Calculated properties

1. bcc molybdenum, Sn-vacancy complex, at the lowest point of the migration energy curve: RPBE (remark: the same calculation in PBEsol missed its lab check) lowest eigenvalue of the elastic dipole tensor (positive for lattice expansion) -5.7 eV, second-largest principal component of the elastic dipole tensor (positive if the defect expands the lattice) -0.9 eV, largest principal value of the elastic dipole tensor (positive for lattice expansion) -0.9 eV
2. α-quartz silica, defect pair of a N-for-O substitution and interstitial Cu, ground-state configuration in each charge state: DD-r2SCAN (remark: the supercell may bias an open shell's anisotropy; not checked against measurements) lowest principal value of the force dipole tensor at defect charge q = +1, Fermi level at the top of the valence band (positive when it dilates the crystal) 0.3 eV, intermediate principal value of the elastic dipole tensor (positive = expansive) for charge state +1, Fermi level at the VBM 2.9 eV, maximum principal elastic dipole, charge +1, EF − E_VBM = 0 (positive for expansion) 5.4 eV
3. 4H-silicon carbide, Zr-for-Si substitution, ground-state configuration in each charge state: DFT-r2SCAN (remark: not checked against measurements) algebraically smallest eigenvalue of Pij, the elastic dipole tensor, in the 0 charge state (positive if the crystal expands) 11.4 eV, intermediate eigenvalue of the elastic dipole tensor in charge state 0 (positive for lattice expansion) 17.2 eV, largest principal value of the elastic dipole tensor in charge state 0 (positive for lattice expansion) 17.2 eV
4. boron nitride in F-43m, no. 216, Cu-for-B substitution, ground-state configuration in each charge state: DFT-r2SCAN (remark: not checked against measurements) algebraically smallest eigenvalue of Pij, the elastic dipole tensor, in the 0 charge state (positive if the crystal expands) 17.5 eV, intermediate eigenvalue of the elastic dipole tensor in charge state 0 (positive for lattice expansion) 18.2 eV, largest principal value of the elastic dipole tensor in charge state 0 (positive for lattice expansion) 28.5 eV
5. ferroelectric orthorhombic hafnium oxide, interstitial Mn, at the lowest point of the migration energy curve: DFT-r2SCAN (remark: depends on the cell's size; the supercell may bias an open shell's anisotropy; not checked against measurements) lowest principal value of the force dipole tensor at defect charge q = +3, Fermi level at the top of the valence band (positive when it dilates the crystal) 13.6 eV, intermediate principal value of the elastic dipole tensor (positive = expansive) for charge state +3, Fermi level at the VBM 16.7 eV, maximum principal elastic dipole, charge +3, EF − E_VBM = 0 (positive for expansion) 33.5 eV
6. alpha-alumina, defect pair of a Cl-for-O substitution and an O interstitial, ground-state configuration in each charge state: DFT-HSE06 (remark: not checked against measurements) lowest principal value of the force dipole tensor at defect charge q = +1, Fermi level at the top of the valence band (positive when it dilates the crystal) 22.4 eV, intermediate principal value of the elastic dipole tensor (positive = expansive) for charge state +1, Fermi level at the VBM 37.6 eV, maximum principal elastic dipole, charge +1, EF − E_VBM = 0 (positive for expansion) 42.8 eV
7. β-Ga2O3 in C2/m, Cl on O's site next to N on O's site, in its lowest form at each charge: DD-r2SCAN (remark: the pair may not be bound; not checked against measurements) lowest principal value of the force dipole tensor at defect charge q = +2, Fermi level at the top of the valence band (positive when it dilates the crystal) 12.0 eV, intermediate principal value of the elastic dipole tensor (positive = expansive) for charge state +2, Fermi level at the VBM 18.7 eV, maximum principal elastic dipole, charge +2, EF − E_VBM = 0 (positive for expansion) 20.6 eV
8. anatase titanium dioxide in I41/amd, no. 141, defect pair of an Al-for-Ti substitution and a F-for-O substitution, ground-state configuration in each charge state: DFT-r2SCAN (remark: not checked against measurements) algebraically smallest eigenvalue of Pij, the elastic dipole tensor, in the 0 charge state (positive if the crystal expands) -4.0 eV, intermediate eigenvalue of the elastic dipole tensor in charge state 0 (positive for lattice expansion) -3.2 eV, largest principal value of the elastic dipole tensor in charge state 0 (positive for lattice expansion) -3.0 eV